{"compound": "MgTi2Cr", "space_group": "P4/mmm, No. 123", "method": "N12", "second-order elastic constant C13 [GPa]": 68.49, "second-order elastic constant C33 [GPa]": 85.03, "second-order elastic constant C44 [GPa]": 7.78, "ν_VRH": 0.421, "v_L (polycrystal) [km/s]": 5.024, "transverse acoustic velocity v_T in polycrystalline form [km/s]": 1.859}
{"compound": "InAl2N3", "space_group": "P-3m1, No. 164", "system": "uniaxial strain ∥ [11-20]: +1.6%, transverse dimensions constant", "method": "optB88-vdW", "strain energy per atom [meV per atom]": 3.244, "uniaxial tensile stress (negative in compression) [GPa]": 6.670}